At the rev-vdW-DF2 level, the (0001) face of Cu2HfCl6 (space group P-3, #147) shows a surface energy of 0.12 J m-2.
According to r²SCAN+rVV10, the (001) surface of PbGeS2 (space group P21) has a surface energy of 0.29 J m-2.
According to r²SCAN+rVV10, the (110) surface of Ca2NiPd (space group Fm-3m) has a surface energy of 0.95 J m-2.
According to r2SCAN, the (0001) surface of Ca3Cu2Si2 (space group P-3m1) has a surface energy of 0.29 J m-2.
According to PBE, the (001) surface of KLa5In2N2 (space group Pmma) (another cut) has a surface energy of 0.38 J m-2.
At the r2SCAN level, the (001) face of AcTcSi (space group P4/nmm, #129) shows a surface energy of 0.34 J m-2.
According to PBE, the (0001) surface of BaPt2 (space group P6/mmm) (another cut) has a surface energy of 1.29 J m-2.
According to r2SCAN, the (10-12) face of LaAlSi2 (space group P-3m1, #164) has a surface energy of 0.78 J m-2.
According to r2SCAN, the (001) face of Ba2AgGe (space group Amm2, #38) has a surface energy of 0.32 J m-2.
At the r²SCAN+rVV10 level, the (0001) face of Cu2B3N3I2 (space group P321, #150) (alternative termination) shows a surface energy of 0.22 J m-2.
According to r2SCAN, the (11-21) face of HfZr2 (space group P-6m2, #187) has a surface energy of 1.94 J m-2.
According to r²SCAN+rVV10, the (001) face of KPdPtGe2 (space group I4mm, #107) has a surface energy of 0.71 J m-2.